Compound	Space group	System	Theory	Remark	Cleavage energy Ecl [J/m2]
Ga2TeSe	Cm	sheet, 1 layer	MACE-MPA-0+D3(BJ) (machine-learned potential)	-	0.3
ordered W0.5Mo0.5O3	Pm	two-dimensional (2D) nanosheet, 1-layer	vdW-DF-C09	-	0.6
Sn3S4Se2	C2/m	two-dimensional (2D) nanosheet, 1-layer	PBE+D3(BJ)	-	0.3
CdCl2	R-3m	two-dimensional (2D) nanosheet, 2 layers thick	PBE+D3(BJ)	-	0.2
FeNbSe4	Cm	two-dimensional (2D) nanosheet, 2 layers thick	r2SCAN+rVV10	doubtful: it includes the strain energy of another functional's geometry	0.3
monoclinic GaTe	-	two-dimensional (2D) nanosheet, 1-layer	PBE+D3(BJ)	-	0.3
CuSnO2	P4mm	sheet, 2 layers	rev-vdW-DF2	-	0.3
ordered InSe0.75S0.25	Cm	two-dimensional (2D) nanosheet, 1-layer	PBE+D3(BJ)	-	0.3
ZrPI	P3m1	two-dimensional (2D) nanosheet, 4 layers thick	LDA	-	0.5
beta-HfNI	-	two-dimensional (2D) nanosheet, 2 layers thick	PET-OMat-S+D3(BJ) (machine-learned potential)	-	0.4
β-GaS	P63/mmc	sheet, 1 layer	LDA	-	0.1
ordered GaSe0.25S0.75	Cm	two-dimensional (2D) nanosheet, 3 layers thick	r2SCAN+D3(BJ)	-	0.3